a learned potential, which relaxed it where DFT didn't predicts that Mg2Ni3GaH2 (space group P4/mmm) has a volume, as a learned potential alone relaxes it of 10.53 Å³ per atom, a formation energy, as a learned potential alone relaxes it of -0.273 eV per atom and an energy above rivals, as a learned potential alone relaxes it of 51 meV per atom.
a learned potential, which relaxed it where DFT didn't predicts that K3CuCl3F2 (space group C2/c) has a volume, as a learned potential alone relaxes it of 26.26 Å³ per atom, a formation energy, as a learned potential alone relaxes it of -1.971 eV per atom and an energy above rivals, as a learned potential alone relaxes it of 175 meV per atom.
the learned potential PET-MAD, at its own relaxed structure and not DFT's predicts that orthorhombic CaCl<sub>6</sub>Sn<sub>2</sub> (space group #38) has a volume, as a learned potential alone relaxes it of 25.59 Å³ per atom, a formation energy, as a learned potential alone relaxes it of -1.657 eV per atom and an energy above rivals, as a learned potential alone relaxes it of 22 meV per atom.
a learned potential, which relaxed it where DFT didn't gives tetragonal IrLu<sub>5</sub>Pb<sub>4</sub> (space group #124) a volume, as a learned potential alone relaxes it of 25.72 Å³ per atom, a formation energy, as a learned potential alone relaxes it of -0.549 eV per atom and an energy above rivals, as a learned potential alone relaxes it of 69 meV per atom.
a learned potential, which relaxed it where DFT didn't predicts that Na2CdSe2 (space group Cc) has a volume, as a learned potential alone relaxes it of 25.50 Å³ per atom, a formation energy, as a learned potential alone relaxes it of -1.048 eV per atom and an energy above rivals, as a learned potential alone relaxes it of 29 meV per atom.
a learned potential, which relaxed it where DFT didn't predicts that Na7Fe2O2Cl9 (space group I4/mmm) has a volume, as a learned potential alone relaxes it of 21.00 Å³ per atom, a formation energy, as a learned potential alone relaxes it of -1.883 eV per atom and an energy above rivals, as a learned potential alone relaxes it of 46 meV per atom.
a learned potential, which relaxed it where DFT didn't predicts that monoclinic Pb<sub>2</sub>Rb<sub>2</sub>S<sub>3</sub> (space group #15) has a volume, as a learned potential alone relaxes it of 33.15 Å³ per atom, a formation energy, as a learned potential alone relaxes it of -0.854 eV per atom and an energy above rivals, as a learned potential alone relaxes it of 6 meV per atom.
a learned potential, which relaxed it where DFT didn't gives tetragonal AuCsF<sub>6</sub>Ni (space group #119) a volume, as a learned potential alone relaxes it of 17.49 Å³ per atom, a formation energy, as a learned potential alone relaxes it of -1.810 eV per atom and an energy above rivals, as a learned potential alone relaxes it of 185 meV per atom.
a learned potential, which relaxed it where DFT didn't gives orthorhombic As<sub>2</sub>BaRb<sub>4</sub> (space group #62) a volume, as a learned potential alone relaxes it of 42.80 Å³ per atom, a formation energy, as a learned potential alone relaxes it of -0.490 eV per atom and an energy above rivals, as a learned potential alone relaxes it of 105 meV per atom.
the learned potential PET-MAD, at its own relaxed structure and not DFT's gives orthorhombic Hf<sub>3</sub>Nb<sub>6</sub>P (space group #63) a volume, as a learned potential alone relaxes it of 18.66 Å³ per atom, a formation energy, as a learned potential alone relaxes it of -0.319 eV per atom and an energy above rivals, as a learned potential alone relaxes it of 27 meV per atom.
a learned potential, which relaxed it where DFT didn't predicts that Rb2O3H4 (space group Amm2) has a volume, as a learned potential alone relaxes it of 12.36 Å³ per atom, a formation energy, as a learned potential alone relaxes it of -1.360 eV per atom and an energy above rivals, as a learned potential alone relaxes it of 38 meV per atom.
the learned potential PET-OMATPES, at its own relaxed structure and not DFT's predicts that CaNi4As4 (space group Cmmm) has a volume, as a learned potential alone relaxes it of 17.47 Å³ per atom, a formation energy, as a learned potential alone relaxes it of -0.458 eV per atom and an energy above rivals, as a learned potential alone relaxes it of 75 meV per atom.